Calculated properties

Q: What does rev-vdW-DF2 give for Co(tmeda) adsorbed on Si-terminated CoSi2(111) precovered with 16.1 Si per nm² (1.12 nm² cell, tmeda: tetramethylethylenediamine)?
A: The minimum adsorbate–surface Co–Si distance is 2.12 Å, the minimum adsorbate–surface N–Si distance is 2.13 Å, the adsorbate Co–N bond length is 2.07 Å, the d_max(C-N) within the adsorbate is 1.51 Å and the C-C bond length of the adsorbed species is 1.53 Å.